Calculated properties

Y3AlN4 [R3m]
functional: r2SCAN meta-GGA
density: 4.450 g/cm³
mean distance to the nearest neighbour: 2.125 Å
lattice constant a: 3.572 Å
lattice constant c: 35.43 Å
mean distance from the Y site to its 4 nearest neighbours: 2.242 Å

Sn4PbSeTe4 [Cm]
functional: revPBE0
energy of mixing from Pb5SeTe4 and Sn5SeTe4 in the C2/m structure: -8.752 meV/atom

BeHg3TeS3 [R3m]
functional: HSE12
volume: 25 Å³/atom

MgTiN2 [Pmmn]
functional: DFT-LDA
energy of formation: -1.6 eV/atom